At the DFT (r2SCAN) level, the 24 In atoms in amorphous InGaZnO4 of low density (4.75 g/cm³) (defect-free, quenched sample 8) (remark: not checked against measurements; a learned potential made the glass) shows a mean initial-state In 1s binding-energy shift (of the 5 bonded to 4 O, relative to the mean of all) of 0.22 eV, a mean initial-state In 1s binding-energy shift (of the 14 bonded to 5 O, relative to the mean of all) of -0.03 eV and a mean initial-state In 1s binding-energy shift (of the 5 bonded to 6 O, relative to the mean of all) of -0.13 eV.